Compound, Space group, Case, Method, Third-order force as a percentage of the second-order force for classical thermal displacements, 100 × τ_4ph⁻¹/τ_total⁻¹ for heat-carrying modes, off-diagonal contribution to lattice thermal conductivity in percent
CaPo, Fm-3m, at 600 K, r2SCAN+rVV10, 28, 33, 2
Ge2V2O7, C2/c, T/K = 300, r2SCAN+U, 16, 21, 9
Mg2ZnMoN4, I-42m, T/K = 300, DFT (r2SCAN), 15, 4, 1
Mn2V3O8, C2/m, T/K = 600, r2SCAN+U, 22, 13, 28
alpha-NaAlO2, R-3m, T/K = 600, DFT (r2SCAN), 19, 13, 5
Ca3Zn2P4, C2/m, T/K = 300, DFT (r2SCAN), 21, 6, 5
Al(TeO3)F, P2_1/c, T/K = 600, DFT (r2SCAN), 19, 7, 15
Tb2OS2, P2_1/c, T/K = 300, DFT (r2SCAN), 16, 4, 6
LiDyO2, Pnma, T/K = 300, DFT (r2SCAN), 17, 9, 7
Sr3Al2As4, C2/c, T/K = 300, r2SCAN+rVV10, 19, 10, 9
BiCuSe2, Pnma, T/K = 300, r2SCAN+rVV10, 23, 17, 6
KV5S8, Cm, T/K = 300, DFT (r2SCAN), 17, 14, 5
MgGa2Se2S2, R-3m, at 300 K, r2SCAN+rVV10, 18, 8, 1
ZnMnTi2O6, R3, T/K = 300, r2SCAN+U, 15, 14, 10
ordered Ba0.8Ca0.2Te, R-3m, T/K = 600, r2SCAN+rVV10, 30, 20, 12
Ca2Al2Se5, P-3m1, T/K = 300, r2SCAN+rVV10, 19, 8, 1
CrB-type NiB, -, T/K = 600, DFT (r2SCAN), 23, 17, 2
Hg(OH)F, P212121, at 300 K, DFT (r2SCAN), 27, 16, 12
MgMnF6, R-3, T/K = 300, r2SCAN+U, 16, 14, 4
MoO(PO4), Cc, T/K = 600, r2SCAN+U, 19, 30, 20
α-Ta5Si3, -, T/K = 600, DFT (r2SCAN), 16, 7, 4
La2CuZnAs2O2, P-4m2, T/K = 300, DFT (r2SCAN), 18, 13, 2
CaSeO3, P2_1/c, T/K = 300, DFT (r2SCAN), 16, 10, 13
Ca2ZnSnO5, Cmc2_1, T/K = 600, DFT (r2SCAN), 24, 13, 28